AlSiP (R3m), plane: (1 0 1), donors: 5, acceptors: 5, bias: 2, permittivity: 27.4 by HSE06 with spin-orbit coupling → computed excess of its least direct gap over that gap 0.84 eV, density-of-states mass of the n side's electrons 1.63 mₑ